Simulation summary

formula, functional, energy gap from paramagnetic DMFT [eV], DMFT mass renormalization, DMFT Sommerfeld coefficient per mole of formula units [mJ/(mol K²)], largest instantaneous local magnetic moment along one axis from DMFT [μ_B], largest screened local moment along one axis from paramagnetic DMFT [μ_B]
Ti2SiC MAX phase, "r2SCAN+DMFT at 600 K with a fixed double counting, paramagnetic", 0.0, 1.11, 4.5, 1.55, 0.08